{"formula": "tetragonal NiTa₇", "sg": "I4/mmm", "case": "at a pressure of 4.5 GPa", "xc": "r2SCAN", "cell length a [Å]": 4.532, "unit-cell edge length c [Å]": 13.10, "mass density [g/cc]": 16.36, "mean NN distance [Å]": 2.776, "minimum distance from Ni to its nearest neighbors [Å]": 2.768, "maximum first-shell bond length around nickel [Å]": 2.768}